DFT results

crystal; symmetry; system; functional; remark; result
Ti7Ru3Pt6N3; Pm-3m; -; DFT (r2SCAN); -; average volume per atom 13.2 Å³/atom
hexagonal ScFe3Si2; P6/mmm; -; DFT (r2SCAN); -; formation energy from the elements -0.47 eV/atom
calcite-type FeBO3; R-3c; -; r2SCAN+U; -; formation energy from the elements -2.19 eV/atom
orthorhombic TiMoAl2Si2; Pmma; -; DFT (r2SCAN); -; "crystal density 4.82 g/cm³; energy relative to the most stable decomposition products 151 meV per atom; cohesive energy (E_coh) 4.83 eV/atom; electronic DOS g(EF) 0.51 per eV per atom"
tetragonal Li2BeGeS4; I-4; -; DFT (r2SCAN); -; "electron effective mass for density of states calculations 0.96 m_0; hole density-of-states effective mass 0.82 m_0; closest approach in energy of the next band to the lowest conduction band in the vicinity of the CBM 0.96 eV; electron effective mass in the lightest direction 0.66 m_0; maximum directional electron effective mass 1.22 m_0; absolute CBM offset between spin channels 0.00 eV"
tetragonal Sr5Ti2O9; I4/mmm; -; r2SCAN+U; -; "modulus of elasticity in shear 80 GPa; Young's modulus E 200 GPa"
triclinic Na13Nb4O17; P-1; element: O, face: (0 1 0); DFT (r2SCAN); -; surface oxygen vacancy formation energy 3.53 eV
triclinic Hf7O13(TeO3); P1; -; DFT (r2SCAN); -; net magnetization 0.00 μ_B/atom
monoclinic Ag4PbHgZn4(AsO4)6; C2; -; hybrid DFT (HSE06); -; calculated band gap 0.93 eV
tetragonal Zr2Si2SeS; P4mm; -; DFT (r2SCAN); -; formation energy from the elements -1.27 eV/atom
triclinic CuScNb7TcO21(100) slab; P1; -; DFT (r2SCAN); may be polar; E_surf 1.13 J/m²
cubic NbTcOsAl; F-43m; -; DFT (r2SCAN); -; "crystal density 11.34 g/cm³; energy relative to the most stable decomposition products 17 meV per atom; cohesive energy (E_coh) 6.60 eV/atom; electronic DOS g(EF) 0.75 per eV per atom"
monoclinic InGaS2; C2/c; -; r2SCAN+rVV10; -; net magnetization 0.00 μ_B/atom
tetragonal ZrSe; I41md; -; r2SCAN+rVV10; -; bulk modulus B 130 GPa
monoclinic Ni2PtSi6(101) slab; C2/c; no spin; DFT (r2SCAN); -; E_surf 1.10 J/m²
orthorhombic MgCd2Se3(100) slab; Cmc21; -; r2SCAN+rVV10; -; E_vac − E_VBM 6.37 eV
cubic Y6Cu16Zn7; Fm-3m; -; DFT (r2SCAN); -; average volume per atom 15.7 Å³/atom
Ca3SbN; Pm-3m; -; r2SCAN+rVV10; -; "crystal density 3.77 g/cm³; cohesive energy (E_coh) 4.18 eV/atom"
monoclinic Ge3MoTe3O2F16; C2; neutral point defect V_Te, Te-rich; r2SCAN+rVV10; -; formation energy 1.73 eV
KLi8CuCo5Si5O20; Cc; -; r2SCAN+U; -; average volume per atom 11.0 Å³/atom
orthorhombic La3MoO7; P212121; -; r2SCAN+U; -; net magnetization 0.00 μ_B/atom
rhombohedral Ta8PdCu; R-3m; -; r2SCAN+rVV10; -; formation energy from the elements 0.10 eV/atom
orthorhombic K40Cu7GaO16Se8; Imm2; -; HSEsol; -; formation energy from the elements -1.16 eV/atom
orthorhombic Na2LiBa4AgTe4F4; P222; -; r2SCAN+rVV10; -; "modulus of elasticity in shear 21 GPa; Young's modulus E 53 GPa"